DFT results

According to r2SCAN on r2SCAN+rVV10 geometries, a freestanding anatase (I41/amd) TiO2 (001) slab with 6 cation layers ((2×2) cell, 3 HCl(ads)/57 Å² on each side) (remark: not checked against measurements; these methods wrongly put other TiO2 phases below rutile) has an energy relative to the bulk rutile (P42/mnm) phase and free HCl at 0 K of -23.9 meV per cation and an energy of the crystal that it was cut from relative to the bulk rutile (P42/mnm) phase of -42.5 meV per cation.